Computed values

| formula | symmetry | case | theory | remark | highest phonon wavenumber at q = 0 (without LO–TO splitting) [1/cm] |
|---|---|---|---|---|---|
| O6PbSn2Sr | No. 146 | uniaxially strained by +1.6% along [0001] | GGA-PBEsol | without LO-TO splitting | 584 |
| Sr3MgIn2 | P4/mmm | - | PET-OMat-S (machine-learned potential) | without LO-TO splitting | 156 |
| HfS | No. 194 | - | PET-OMat-S (machine-learned potential) | without LO-TO splitting | 322 |
| AgAlS2 | No. 194 | - | GGA-PBEsol | without LO-TO splitting | 490 |